1. zinc blende silicon carbide, W substituting for Si, minimum-energy configuration at every charge state: DD-r2SCAN (remark: not checked against measurements) isotropic elastic dipole in charge state 0 (positive for lattice expansion) 11.9 eV
2. rock-salt TaC (space group Fm-3m), N on C's site: r2SCAN (remark: not checked against measurements) isotropic elastic dipole (positive for lattice expansion) -1.0 eV
3. B2 ruthenium aluminide, Cu substituting for Ru: r2SCAN (remark: not checked against measurements) isotropic elastic dipole (positive for lattice expansion) -1.0 eV
4. fcc Ir (space group Fm-3m), Ti on Ir's site: RPBE (remark: the same calculation in PBEsol missed its lab check) isotropic elastic dipole (positive for lattice expansion) 0.9 eV